With ωB97M-V/SMD//B3LYP-D4, we obtain for the aqueous cleavage of the Ge-Ge bond of Ge(GeH3)(OH)2-GeH3 (a cluster model of germanium) by F⁻ (1 further explicit water, etchant at 1 mol/L, associative path) (remark: this method missed its lab check; with so few waters the separated reactants lie too high, so the etchant seems too reactive) an electronic energy of the pre-reaction complex with respect to the separated reactants of -51.7 kJ/mol, a relative electronic energy of TS1 (Ge–F bond forming, separated reactants = 0) of -28.9 kJ/mol, a ΔE_elec of the first intermediate (adduct) vs. separated reactants of -38.6 kJ/mol, an electronic energy change from the separated reactants to the second transition state, in which the Ge–Ge bond is cleaved of 15.4 kJ/mol, an E_el(INT2, bond cleaved, new group on the center) − E_el(separated reactants) of 17.0 kJ/mol and an electronic energy ΔE of the third TS (transfer of H) measured from the isolated reactants of 56.8 kJ/mol. Calculations on the reaction La-O + NH3 → La-NH2 + H-O of one molecule with one La-O bond in amorphous La2O3 (at one 2.55 Å bond picked for a low transition state, with the attacked La bonded to 6 O, and the leaving O to 4 La at angles of 89°, 94° and 122° to the bond) with r2SCAN on r2SCAN+rVV10 geometries (remark: barely checked against measurements; a learned potential made the glass; other bonds change too; probably about 0.2 eV too low, to judge by coupled cluster on molecules; the search is unsure in glasses with a metal; the attacked bond doesn't fully break) yield a transition-state energy relative to the gas-phase molecule and pristine glass of 0.25 eV. With r2SCAN, we obtain for F occupying the oxygen site in amorphous 2:1:2 In-Ga-Zn oxide (remark: a learned potential made the glass; not checked against measurements; a lower hop is often missed; one hop doesn't show how mobile it is) a standard deviation across sites of the lowest single-hop activation energy of F, charge +1 of 0.64 eV. Calculations on a Cl atom (in Cl3Si; bonded to Si; one of 3 alike) of the adsorbed product of the step SiCl4 → SiCl3* + Cl* on adsorbate-free Al (111) facet (adsorbate coverage of 0.91 per nm²) with r2SCAN on r2SCAN+rVV10 geometries (remark: the product may have lower forms) yield a net Bader charge of the chlorine atom in the ground state of -0.76 e, a final-state Bader charge of Cl, including the core-hole charge of -0.06 e and an extra electrons in the adsorbate's Bader volumes with the core hole relative to the ground state (overestimate of charge transfer) of 0.47. With RPBE//rev-vdW-DF2, we obtain for CH3O-precovered (7.8 nm⁻²), Si-terminated NbSi2(10-12) with adsorbed CH3 (1.53 nm² surface supercell) (remark: the same calculation in rev-vdW-DF2 missed its lab check on clean surfaces; the surface itself rearranges; the layer rearranges into a higher form than its reference, and a lower one may exist) an adsorbate binding energy (negative = attractive) of -0.86 eV and a ΔΔE_ads vs. clean surface (positive = weaker binding) of 1.17 eV. With r2SCAN on HSE06 geometries, we obtain for the Ga_{Hf}-V_{O} complex in ordered Hf0.5Zr0.5O2 [Pc, #7] (polar orthorhombic phase, Hf and Zr in alternate (001) planes, charge -2, spin 1/2, on the O site with 2 Hf and 1 Zr at a mean 2.11 Å, about C1 symmetry, nucleus: Zr with 7 O at 2.05 to 2.30 Å, with the most spin) (remark: hardly checked against measurements for such a metal; the orbital term is left out, and may be large; the isotropic part lacks core polarization; in a test radical the isotropic part was over 25% off the all-electron value) an anisotropic component (A∥ − A_iso)/2 of the ⁹¹Zr hyperfine tensor of -11.5 MHz. With r2SCAN ΔSCF on HSE06 geometries, we obtain for an In atom (bonded to 5 O at 2.11 to 2.47 Å and 1 N at 2.17 Å; bonded to the added N; 0.6 Å into the amorphous Al2O3 from the interface) at an O vacancy with added N (charge +4; spin moment 1 μB; 1.5 Å into the amorphous Al2O3 from the interface) in a stack of a-Al2O3 on a-InGaZnO4 (remark: atoms' shifts narrowly missed their lab check; one small model of the interface; the mean of any spin-split line; includes a wider rearrangement of the stack; an unsure alignment; atoms move off their sites; the band offset between the layers probably has the wrong sign) a ΔE_B(In 3d) referenced to the average line position inside the a-InGaZnO4 layer without the defect of 0.78 eV. Calculations on the Si_{B}-V_{B} complex in hexagonal boron nitride (q=-1, S=1/2, approx. C1, expt. lattice) with r2SCAN on HSE06 geometries yield a total net spin on boron atoms of 0.01 electrons, a total net spin on nitrogen atoms of 0.99 electrons and a total net spin on silicon atoms of 0.00 electrons. Calculations on a Li_{Ge} center in ordered Ge0.25Si0.75 [P-4m2, #115] (atomically ordered alloy) with DD-RSH-CAM (remark: a charge may not be stable; this method missed its lab check) yield a double acceptor level (-2/-1) below E_c of 0.12 eV. With PBEsol on r2SCAN geometries, we obtain for Pt migration by the vacancy mechanism in NbC [Fm-3m] (on Nb's site, paired with a vacancy of Nb) (remark: not checked against measurements; the ideal crystal is unstable in this method) a solute–vacancy binding enthalpy at 0 K (positive when the pair is bound) of 0.35 eV. Calculations on an ordered monolayer of the thiol C7H8S (R-SH → RS* + ½ H2, R = benzyl) on Mo(110) (clean surface) (grafting density 4.77 molecules/nm², 2 per simulation cell) with r2SCAN+rVV10 on rev-vdW-DF2 geometries (remark: this kind of calculation missed its lab check; such changes were mostly too negative) yield a work function shift relative to the uncoated surface of -1.71 eV. With PBEsol on HSE06 geometries, we obtain for the P_{Ge}-V_{Ge} complex in Ge (germanium) (at the measured lattice, charge -2, spin 1/2, about Cs symmetry, nucleus: Ge with 4 Ge at 2.45 to 2.49 Å, 4.33 Å from the atom with the most spin, mean of 2 alike) (remark: probably depends on the cell's size; sensitive to the k-mesh; the isotropic part lacks core polarization) a ⁷³Ge Fermi contact hyperfine interaction of -7.17 MHz and a ⁷³Ge axial hyperfine parameter b (defined by A∥ = a + 2b) of -1.78 MHz. Calculations on a Zn atom (in CH3Zn; bonded to C, and to 2 O of the surface) of the adsorbed product of the step O-H* + ZnMe2 → O-ZnMe* + CH4 on hydroxylated wurtzite ZnO(0001) with a bridging OH density of 5.6 × 10¹⁴ cm⁻² (adsorbate coverage of 0.92 per nm²) with r2SCAN ΔSCF on r2SCAN+rVV10 geometries (remark: not checked against measurements; the slab has an unscreened polarization field; the product may have lower forms) yield a core-level Zn 2p3/2 binding-energy shift (relative to Zn bonded to 2 C in gaseous ZnMe2) of -3.83 eV, an initial-state part of the Zn 2p3/2 shift (relative to Zn bonded to 2 C in gaseous ZnMe2) of -2.52 eV and a final-state (screening) part of the Zn 2p3/2 shift (relative to Zn bonded to 2 C in gaseous ZnMe2) of -1.31 eV. Calculations on the surface step Co(CO)4(ads) → Co(CO)3(ads) + CO(ads) on Co/Si-terminated CoSi(100) with a preadsorbed CO coverage of 3.4 nm⁻² (1.17 nm² surface supercell) with optB88-vdW//rev-vdW-DF2 (remark: the same calculation in rev-vdW-DF2 missed its lab check on clean surfaces' barriers; it may split as it lands; only an estimate, as no saddle converged; the top lies below the separated reactants or products) yield an E_TS − E_IS, with the adsorbed reactant as initial state of -0.07 eV. With r2SCAN, we obtain for a Zn atom (bonded to 4 O; to 5 O without the defect; 2.04 Å from the defect) at an O vacancy (charge +2; the missing O was bonded to 2 Ga and 1 Zn; nearest metals Ga at 1.9 Å, Zn at 2.0 Å, Ga at 2.7 Å, Ga at 3.3 Å and Zn at 3.4 Å) in a-Ga-Zn-O (cation ratio Ga:Zn = 1:1) (remark: not checked against measurements; a learned potential made the glass; without the cell's charged background, about 0.2 eV higher per unit of positive charge; with the core hole its sign may differ) an initial-state Zn 1s core-level binding energy shift relative to the Zn average in the defect-free film of 0.54 eV and a change in the atom's initial-state Zn 1s binding energy on introducing the defect of 0.73 eV. With HSE06 on r2SCAN geometries, we obtain for AlN (P63mc) with Pb on 2.78% of the Al sites (1.3×10²¹ cm⁻³) (periodic array of neutral dopants, at the undoped r2SCAN lattice, no spin-orbit coupling) (remark: not checked against measurements) a calculated E_g (undoped host) of 5.582 eV and an energy separation of filled and empty bands in the doped crystal at the calculated k-points of 1.121 eV.